Simulation summary

- strontium nickel germanide SrNi2Ge2 (space group I4/mmm, #139), (1 0 0) face, film 6.3 angstroms in thickness: GGA-PBE average nearest-neighbor distance 2.496 Å, separation of the film's two opposite outermost atomic planes 4.588 Å, minimum nearest-neighbour distance 2.269 Å
- GaScAl2O6 (space group R3): PW91 CBM effective mass 0.46 mₑ
- tantalum tungsten nitride Ta3WN4 (space group P-6m2, #187): r²SCAN lattice parameter along the a axis 2.929 Å, lattice parameter c 11.49 Å
- silver copper sulfide (AgCuS) (space group Cmcm, #63), (0 1 0) face, film 3.4 angstroms in thickness: GGA-PBE electron affinity χ 4.02 eV